Simulation summary

When rhombohedral NaAmS2 [R-3m, no. 166] is calculated with r2SCAN, the mean Bader basin volume (Na) is 9.5 Å³, the mean Bader basin volume (Am) is 20.1 Å³ and the mean Bader basin volume (S) is 32.5 Å³.
We ran r²SCAN+rVV10 on Eu4P2I3 [P-3m1] and found that its mean Bader basin volume (Eu) is 20.9 Å³, its mean Bader basin volume (P) is 35.8 Å³ and its mean Bader basin volume (I) is 47.5 Å³.
We ran r2SCAN on hexagonal SnTa3S8 [P63mc, no. 186] and found that its mean Bader basin volume (Sn) is 19.1 Å³, its mean Bader basin volume (Ta) is 12.2 Å³ and its mean Bader basin volume (S) is 26.7 Å³.
We ran r²SCAN+rVV10 on Ag2ScAlSe4 [Pmn21] and found that its mean Bader basin volume (Ag) is 23.4 Å³, its mean Bader basin volume (Sc) is 12.6 Å³, its mean Bader basin volume (Al) is 6.2 Å³ and its mean Bader basin volume (Se) is 34.8 Å³.
We ran r2SCAN on MgZrAg2 [Fm-3m] and found that its mean Bader basin volume (Mg) is 6.2 Å³, its mean Bader basin volume (Zr) is 16.0 Å³ and its mean Bader basin volume (Ag) is 26.8 Å³.
We ran r²SCAN+rVV10 on monoclinic RbBiSiTe4 [P21/m, no. 11] and found that its mean Bader basin volume (Rb) is 30.5 Å³, its mean Bader basin volume (Bi) is 26.8 Å³, its mean Bader basin volume (Si) is 14.7 Å³ and its mean Bader basin volume (Te) is 45.4 Å³.
When tetragonal Rb2BaSnSe4 [I-42m, no. 121] is calculated with r²SCAN+rVV10, the mean Bader basin volume (Rb) is 26.9 Å³, the mean Bader basin volume (Ba) is 29.2 Å³, the mean Bader basin volume (Sn) is 21.0 Å³ and the mean Bader basin volume (Se) is 39.3 Å³.
When monoclinic RhHfTe4 [P2/m, no. 10] is calculated with r²SCAN+rVV10, the mean Bader basin volume (Rh) is 17.6 Å³, the mean Bader basin volume (Hf) is 14.5 Å³ and the mean Bader basin volume (Te) is 34.1 Å³.